Simulation summary

Crystal; Symmetry; System; Method; Remark; Result
BaSr2Au4; I-42d; 197Au Mössbauer spectrum; r2SCAN; -; "quadrupole splitting (Au) -1.16 mm/s; field gradient Vzz (Au) -10.5 ×10²¹ V/m²; field gradient's asymmetry (Au) 0.47"
14H-SiC; P3m1, no. 156; n-type carriers; r²SCAN with spin–orbit coupling; -; "Seebeck coefficient at 600 K (doping 1e+18 per cm³) -569 μV/K; Seebeck coefficient at 600 K (doping 1e+19 per cm³) -372 μV/K; Seebeck coefficient at 600 K (doping 1e+20 per cm³) -186 μV/K; Seebeck coefficient at 600 K (doping 1e+21 per cm³) -63 μV/K"
amorphous SiO2/largely crystalline HfO2 with a mixed oxide layer of 75% Mo and 25% Pa; -; -; r2SCAN; "a learned potential made the glass; the threshold shift missed its lab check"; "threshold shift -0.326 V; energy per cation from its crystalline oxide -0.004 eV"
tetragonal BaAuF4; I4/mcm, no. 140; Au-197 Moessbauer spectrometry; r2SCAN; -; "quadrupole splitting (Au) 0.30 mm/s; field gradient Vzz (Au) 2.77 ×10²¹ V/m²; field gradient's asymmetry (Au) 0.34"